Calculated properties

Within HSE06, an Au interstitial defect in Si (charge 0, spin 1/2, about Td symmetry, nucleus: Si with 4 Si at 2.35 to 2.36 Å, 9.74 Å from the atom with the most spin, mean of 12 alike) (remark: this charge is never the stable one; probably depends on the cell's size; the isotropic part lacks core polarization) is found to have a smallest-magnitude principal value of the ²⁹Si hyperfine tensor of -3.12 MHz, a ²⁹Si hyperfine parameter A2 (principal values ordered by magnitude) of -3.29 MHz and a ²⁹Si A-tensor eigenvalue of greatest magnitude of -4.08 MHz.